Computed values

indium aluminum oxide (InAlO₃) (R3c) was studied in MACE-MPA-0 (machine-learned potential) (remark: without LO-TO splitting), where its ω_max(Γ) equals 650 cm-1. sylvite (KCl) (ε_biax = -1.2% in the (001) plane) was studied in PBE+D3(BJ), where its strain-induced change in total energy equals 1.509 meV atom⁻¹ and its ⟨σ_∥⟩ (tension positive) equals -0.672 GPa. Within LDA, Ba3Ga3Si2VO14 (P321) (remark: doubtful) is found to have an electron effective mass of 1.60 m_0. Co₂Cu₃Al₂ intermetallic (R3m) (ε_biax = +0.5% in the (0001) plane) was studied in PET-OMat-S (machine-learned potential), where its atomic volume equals 12 Å³ per atom.